PBEsol predicts that BiAsS3 in Pnma has a G_VRH of 13.48 GPa, a Young's modulus E in the Hill approximation of 35.58 GPa, a Voigt-Reuss-Hill Poisson ratio ν_VRH of 0.320, a longitudinal sound speed in the polycrystalline material of 3.018 km/s and a speed of sound (shear waves, polycrystal) of 1.553 km/s.
SevenNet-0 (machine-learned potential) gives substitutional chlorine on the oxygen site (site 1 of 4) in KLa2TaO6 in C2/m (1 in 24) a substitution energy E_sub of 3.21 eV.
r2SCAN predicts that Pt substituting for V in VCo3 in Pm-3m (1 in 8) has an a-axis lattice constant of 3.490 Å, an average nearest-neighbor distance at the 12-coordinate dopant site of 2.500 Å and a relative change in volume per atom of 1.209 %.
r2SCAN+D3(BJ)-ATM+SOC predicts that a neutral Xe interstitial in Y8Te in P-62m (27-atom cell, Y-rich) (remark: doubtful: it includes the strain energy of another functional's geometry) has an E_f of 4.14 eV.
r2SCAN gives the (11-20) surface of BaPdNiGa in R3m (6.4 Å film) a density of states within about 0.2 eV of the Fermi energy of 0.506 states/eV per atom.
As measured, ZnS (cubic, F-43m) has a band gap of 3.8 eV (single crystal). HSE06+D3(BJ) predicts that ZnS in C222 has a theoretical energy band gap of 2.54 eV.
Experimentally, NaCl (Fm-3m) has an ionisation energy of 8.54 eV (photoelectric threshold). MS2 predicts that the (001) surface of rock-salt NaCl in Fm-3m (8.4 Å film) has a valence band maximum below the vacuum level of 6.81 eV.
r2SCAN gives the (111) surface of Rb2ZrBr6 in Fm-3m (18.4 Å film) a valence band maximum below the vacuum level of 6.62 eV.
PBEsol+DMFT gives Hf2CoSb in P2_1/m a largest paramagnetic-state d-shell local moment at long times of 0.112 μB, a largest instantaneous d-shell moment m_inst of 1.442 μB and a quasiparticle mass renormalization of 1.121.
WC gives L21 TiCu2Al a density of states within about 0.4 eV of the Fermi energy of 0.475 states/eV per atom.
GW (G₀W₀@r2SCAN) predicts that YTlSeTe in P-6m2 has a theoretical widest DOS gap near the Fermi level EF of 1.610 eV and a theoretical energy separation between the highest filled and lowest empty states of 1.610 eV.
PBEsol predicts that Hf4VC5 in I4/mmm has a density of states within about 0.4 eV of the Fermi energy of 0.302 states/eV per atom.
r2SCAN gives the (100) surface of V3W3Mo2 in Immm (6.1 Å film) (remark: doubtful: the cells may differ in a second way, such as a distortion that only some of them made, so their differences needn't come from the stated change) a density of states within about 0.2 eV of the Fermi energy of 0.934 states/eV per atom.
r2SCAN+rVV10 predicts that substitutional manganese on the aluminum site in Ga2AlN3 in Cc (1 in 6) has a net spin magnetization integrated over the cell of 4 μB and a maximum atom-resolved spin moment of 3.364 μB.
PBEsol gives the (100) surface of FePdNi4 in C2/m (15.1 Å film) a mean NN distance of 2.441 Å, a film thickness (nucleus to nucleus) of 13.65 Å and a minimum atomic pair distance r_min of 2.360 Å.
PBEsol gives a neutral Mn vacancy in Mn2N in P-31m (27-atom cell) a mean radial displacement of the defect's first coordination shell (positive outward) of 0.046 Å and a largest host-atom relaxation distance of 0.088 Å.
r2SCAN predicts that substitutional chlorine on the selenium site (next to 3 Cr and 1 Mn) in AgCr4MnSe8 in I-4m2 (1 in 16) has a density of states within about 0.4 eV of the Fermi energy of 0.196 states/eV per atom, a spin polarization ratio near the Fermi energy of 74.45 %, a net spin magnetization integrated over the cell of 33 μB and a maximum atom-resolved spin moment of 4.404 μB.
r2SCAN predicts that the (11-20) surface of In2Al3P4Sb in R3m (6.1 Å film) has an E_vac − E_CBM of 4.78 eV.
PBEsol predicts that the (010) surface of Y2CoSi2 in C2/m (6.1 Å film) has a net magnetization of 0.00 μB/atom.
PBEsol gives a neutral Cd vacancy in CdSnSiO5 in C2/c (48-atom cell) a theoretical widest DOS gap near the Fermi level EF of 2.484 eV and a theoretical energy separation between the highest filled and lowest empty states of 0.000 eV.
PBEsol+DMFT predicts that Pd substituting for Ag (site 3 of 4) in Co3Ag2 in P3m1 (25% Pd) has a largest paramagnetic-state d-shell local moment at long times of 1.635 μB and a largest instantaneous d-shell moment m_inst of 1.879 μB.
r2SCAN predicts that the (11-20) surface of BaCaCu2Si2 in P-3m1 (4.1 Å film) has a mean NN distance of 2.522 Å, a film thickness (nucleus to nucleus) of 2.624 Å and a minimum atomic pair distance r_min of 2.184 Å.
BEEF-vdW gives neutral iron on the nickel site (site 2 of 3) in FeNi5B6 in Amm2 (36-atom cell, from the pure elements) (remark: doubtful: it includes the strain energy of another functional's geometry) an E_f of -0.28 eV.
PET-OMat-S (machine-learned potential) predicts that KMg4Bi3 in R-3m has a formation energy from the elements of -0.29 eV/atom.
r2SCAN gives the neutral hydrogen interstitial in Pd2InF8 in C2/m (33-atom cell) (remark: doubtful: the average over energy may be far from the value at the Fermi level itself, and can even change the other way) a density of states within about 0.4 eV of the Fermi energy of 0.211 states/eV per atom.
MS1 predicts that Sr2MoWO6 in C2/m (remark: doubtful) has a formation energy from the elements of -2.42 eV/atom.
vdW-DF3-opt1 predicts that the neutral boron interstitial in Sr3Zn8Ga3 in C2/m (28-atom cell, from the pure elements) (remark: doubtful: it includes the strain energy of another functional's geometry) has an E_f of 0.30 eV.
PET-MAD-S 1.6 (machine-learned potential) predicts that the (100) surface of D0a NbPt3 (6.8 Å film) has a surface formation energy of 1.98 J/m².
PBEsol+D3(BJ) predicts that Al2PAs in I-42d (remark: doubtful) has an average electron effective mass of 0.31 m_0.
PBEsol gives In7AlPAs7 in Pmm2 an a-axis lattice constant of 4.249 Å, a unit-cell edge length b of 4.253 Å and a unit-cell parameter c of 24.02 Å.
PBEsol predicts that the neutral bismuth self-interstitial in Sc2PBi in R3m (28-atom cell) has a density of states within about 0.4 eV of the Fermi energy of 0.504 states/eV per atom.
r2SCAN predicts that Cu substituting for Mn (4-fold site) in Mn5NiS8 in I-4m2 (1 in 10) has a density of states within about 0.4 eV of the Fermi energy of 0.391 states/eV per atom, a spin polarization ratio near the Fermi energy of 93.26 %, a net spin magnetization integrated over the cell of 22 μB and a maximum atom-resolved spin moment of 4.022 μB.